Formula  Theory  Remark  Migration energy of the P interstitial or interstitialcy along [11-4] [eV]
intergranular diffusion of P along the Σ9 (221)[1-10] symmetric tilt boundary in fcc Rh  PBEsol  the same calculation in r2SCAN missed its lab check; may depend on the cell's width  3.21